Crystal	Space group	Theory	EPC constant λ at an n-type doping level of 0.05 electrons/atom (r2SCAN)	r2SCAN logarithmically averaged phonon energy ħω_log with 0.05 added electrons per atom [meV]	Tc (anisotropic, r2SCAN, 0.05 e⁻/atom doping) [K]	r2SCAN-calculated critical temperature for superconductivity at an electron doping level of 0.05 per atom [K]
HgAsP	No. 160	r²SCAN	0.55	7.9	1.0	1.1